Calculated properties

TbHS [P-6m2] by r2SCAN shifted to the HSE06 gap (remark: 4f levels left out) → calculated excess of the optical onset over the energy gap 0.60 eV, energy at which direct absorption first reaches 10 per micrometre 4.00 eV, direct-transition absorption coefficient α(589 nm) 0.00 per μm, η$_{max}$ of an ideal 0.5 μm thick solar cell (direct transitions only) 3.2 %
LiAg4F5 [I4] by r2SCAN shifted to the HSE06 gap → calculated excess of the optical onset over the energy gap 0.14 eV, energy at which direct absorption first reaches 10 per micrometre 2.93 eV, direct-transition absorption coefficient α(589 nm) 1.9 per μm, η$_{max}$ of an ideal 0.5 μm thick solar cell (direct transitions only) 22.4 %
KLiPaS3 [P21/m] by r2SCAN+rVV10 shifted to the HSE06 gap → calculated excess of the optical onset over the energy gap 0.05 eV, energy at which direct absorption first reaches 10 per micrometre 2.33 eV, direct-transition absorption coefficient α(589 nm) 0.00 per μm, η$_{max}$ of an ideal 0.5 μm thick solar cell (direct transitions only) 17.2 %
Ag1 K1 S2 [No. 15] by r2SCAN+rVV10 shifted to the HSE06 gap → calculated excess of the optical onset over the energy gap 0.26 eV, energy at which direct absorption first reaches 10 per micrometre 3.01 eV, direct-transition absorption coefficient α(589 nm) 0.00 per μm, η$_{max}$ of an ideal 0.5 μm thick solar cell (direct transitions only) 11.0 %